At the r²SCAN+rVV10 level, the (10-13) facet of Ca₂LaN₂ in P-3m1 shows an E_surf of 1.04 J/m².

According to r²SCAN+rVV10, the (001) facet of (C₂H₆)(CH₄)(HCl)₂(PCl₂F) in P-1 has an E_surf of 0.08 J/m².

According to r2SCAN, the (11-20) facet of rhombohedral BiAlO₃ in R3c (remark: perhaps lowered by a distortion) has an E_surf of 0.98 J/m².

At the r²SCAN+rVV10 level, the (111) facet of ScIn₃Ti₂Se₁₀ in C2/m shows an E_surf of 0.50 J/m².

According to r2SCAN, the (011) facet of Ti₃AlN in Cmcm has an E_surf of 2.16 J/m².

According to r²SCAN+U, the (001) facet of Na₂MgMnF₆ in Pna2₁ has an E_surf of 0.68 J/m².

According to r2SCAN, the (102) facet of LiBa₂GaP₂H₂ in P-4m2 (remark: may be polar) has an E_surf of 0.57 J/m².

According to r2SCAN, the (10-13) surface of Y8CuP5S3 in P63/mmc has an E_surf of 1.64 J/m².

At the PBEsol level, the (101) facet of La₅Ge₃N in P4/ncc shows an E_surf of 0.96 J/m².

At the r²SCAN+rVV10 level, the (001) facet of γ-GeTe shows an E_surf of 0.37 J/m².

At the r²SCAN+rVV10 level, the (100) facet of Cs₂Si₂Te₅ in P2₁3 shows an E_surf of 0.20 J/m².

At the r2SCAN level, the (0001) facet of AgGe₂SbTe₄ in R-3m shows an E_surf of 0.20 J/m².